Computed values

formula	symmetry	case	theory	remark	result
Fe2PtNi	Cmmm, #65	neutral vacancy on the iron sublattice, cell size N_atoms = 32	DFT (PBEsol)	-	D(E) averaged from about 0.4 eV below to about 0.4 eV above EF 0.859 states/eV per atom; electron spin polarization in an energy window around EF -35.85 %; total spin magnetic moment of the cell 48.56 μ_B; maximum local spin moment 2.815 μ_B
Ni5Al3	Cmmm, #65	copper substituting for nickel (next to 6 Al and 7 Ni), doped with 10% copper and biaxially strained by -2% in the (001) plane (tetragonal {110})	DFT (PBEsol)	-	D(E) averaged from about 0.4 eV below to about 0.4 eV above EF 0.475 states/eV per atom
BaMnGe	P4/nmm, #129	calcium substituting for barium, 25% Ca-doped	DFT (PBE)	-	D(E) averaged from about 0.4 eV below to about 0.4 eV above EF 0.782 states/eV per atom; electron spin polarization in an energy window around EF -29.98 %; total spin magnetic moment of the cell 9.236 μ_B; maximum local spin moment 2.392 μ_B
BaPb	P21/m	-	DFT (PBEsol)	-	D(E) averaged from about 0.4 eV below to about 0.4 eV above EF 0.511 states/eV per atom
CsCl-type ZrOs	-	cobalt substituting for osmium, 12.5% Co-doped	DFT (r2SCAN)	doubtful	D(E) averaged from about 0.4 eV below to about 0.4 eV above EF 0.253 states/eV per atom
TaMoSSe3	P3m1, #156	neutral vacancy on the tantalum sublattice, cell size N_atoms = 24	r2SCAN+rVV10	-	D(E) averaged from about 0.4 eV below to about 0.4 eV above EF 0.229 states/eV per atom
copper thiochromite	I41/amd, #141	platinum substituting for chromium, substitution level 1/8	DFT (PBEsol)	-	D(E) averaged from about 0.4 eV below to about 0.4 eV above EF 0.351 states/eV per atom; electron spin polarization in an energy window around EF 76.82 %; total spin magnetic moment of the cell 18.06 μ_B; maximum local spin moment 2.450 μ_B
ruthenium dioxide	P42/mnm, #136	neutral fluorine at an interstitial site, cell size N_atoms = 24	revTPSS	-	D(E) averaged from about 0.4 eV below to about 0.4 eV above EF 0.597 states/eV per atom
PdInSn	P3m1, #156	neutral tin antisite on the indium site, cell size N_atoms = 27	WC	-	D(E) averaged from about 0.4 eV below to about 0.4 eV above EF 0.391 states/eV per atom
Sn3Ge5CSi3	P3m1	-	rev-vdW-DF2	-	D(E) averaged from about 0.4 eV below to about 0.4 eV above EF 0.090 states/eV per atom
ordered In0.5Ga0.5P	R-3m, #166	neutral vacancy on the phosphorus sublattice, cell size N_atoms = 28	DFT (r2SCAN)	-	D(E) averaged from about 0.4 eV below to about 0.4 eV above EF 0.283 states/eV per atom
2H-niobium disulfide	-	-	rev-vdW-DF2	doubtful	D(E) averaged from about 0.4 eV below to about 0.4 eV above EF 0.690 states/eV per atom
ordered Sn0.375Si0.125Ge0.5	P-43m, #215	neutral silicon antisite on the tin site, cell size N_atoms = 32	DFT (PBE)	-	D(E) averaged from about 0.4 eV below to about 0.4 eV above EF 0.066 states/eV per atom
beta-tin silicon	I41/amd, #141	neutral hydrogen at an interstitial site, cell size N_atoms = 32	DFT (PBEsol)	-	D(E) averaged from about 0.4 eV below to about 0.4 eV above EF 0.374 states/eV per atom
YNi5	P6/mmm, #191	-	DFT (PBEsol)	-	D(E) averaged from about 0.4 eV below to about 0.4 eV above EF 1.084 states/eV per atom; electron spin polarization in an energy window around EF -30.11 %; maximum local spin moment 0.379 μ_B
In2GaSe4	-	neutral vacancy on the indium sublattice (4-fold site) in a sheet, cell size N_atoms = 28	PW91	doubtful	D(E) averaged from about 0.4 eV below to about 0.4 eV above EF 0.118 states/eV per atom
IrNiAs	P4/nmm, #129	neutral iridium antisite on the nickel site, cell size N_atoms = 24	DFT (PBEsol)	doubtful	D(E) averaged from about 0.4 eV below to about 0.4 eV above EF 0.332 states/eV per atom
BaFe2Se3	Cmcm, #63	neutral vacancy on the barium sublattice, cell size N_atoms = 24	DFT-LDA	-	D(E) averaged from about 0.4 eV below to about 0.4 eV above EF 0.700 states/eV per atom
strontium digallide	P6/mmm, #191	calcium substituting for strontium, substitution level 1/8	DFT (r2SCAN)	-	D(E) averaged from about 0.4 eV below to about 0.4 eV above EF 0.374 states/eV per atom
Sn4C3Ge	R3m, #160	neutral tin antisite on the germanium site, cell size N_atoms = 32	DFT (r2SCAN)	-	D(E) averaged from about 0.4 eV below to about 0.4 eV above EF 0.173 states/eV per atom
ordered LiMg0.5Zn0.5Ag2	C2/m, #12	-	DFT-LDA	-	D(E) averaged from about 0.4 eV below to about 0.4 eV above EF 0.300 states/eV per atom
AgSnSe2	R-3m	neutral Se-on-Sn antisite, 28-atom cell	DFT (PBE)	-	D(E) averaged from about 0.4 eV below to about 0.4 eV above EF 0.292 states/eV per atom
ordered PtS0.5Se1.5	P3m1, #156	iodine substituting for selenium (site 3 of 3), 8.33% I-doped	PBE+D3(BJ)	-	D(E) averaged from about 0.4 eV below to about 0.4 eV above EF 0.304 states/eV per atom
orthorhombic platinum silicide (010)	Pnma, #62	film 9.1 angstroms in thickness	AM05	doubtful: the result may have an error that comes from the set-up or the analysis	D(E) averaged from about 0.4 eV below to about 0.4 eV above EF 0.451 states/eV per atom
ZrPtSi2	Pmn21, #31	neutral vacancy on the silicon sublattice (next to 4 Pt, 3 Si and 3 Zr), cell size N_atoms = 32	DFT (PBE)	-	D(E) averaged from about 0.4 eV below to about 0.4 eV above EF 0.358 states/eV per atom
Co3NiFe8	Pm-3m	-	DFT (PBEsol)	-	D(E) averaged from about 0.4 eV below to about 0.4 eV above EF 0.903 states/eV per atom; electron spin polarization in an energy window around EF -51.09 %; maximum local spin moment 2.674 μ_B
K2Pb3P	R-3m	-	DFT-LDA	doubtful	D(E) averaged from about 0.4 eV below to about 0.4 eV above EF 0.416 states/eV per atom
Si2CGe	Pmn21, #31	indium substituting for silicon (3-fold site), 25% In-doped	MS2	doubtful	D(E) averaged from about 0.4 eV below to about 0.4 eV above EF 0.087 states/eV per atom
Ni6Cu2AgIn3	P-6m2	-	DFT (r2SCAN)	-	D(E) averaged from about 0.4 eV below to about 0.4 eV above EF 0.697 states/eV per atom; ΔE_mix vs. P-6m2 Ni2AgIn and P-6m2 Ni2CuIn 6.847 meV per atom
Ti5Te4	I4/m	neutral N interstitial, 27-atom cell	DFT (PBE)	-	D(E) averaged from about 0.4 eV below to about 0.4 eV above EF 0.822 states/eV per atom
Cu2Cd5	P63/mmc, #194	neutral hydrogen at an interstitial site, cell size N_atoms = 28	vdW-DF	-	D(E) averaged from about 0.4 eV below to about 0.4 eV above EF 0.238 states/eV per atom
ordered Sn0.5Ge0.5	Imm2, #44	phosphorus substituting for germanium (site 3 of 5), substitution level 1/15	DFT-LDA	-	D(E) averaged from about 0.4 eV below to about 0.4 eV above EF 0.137 states/eV per atom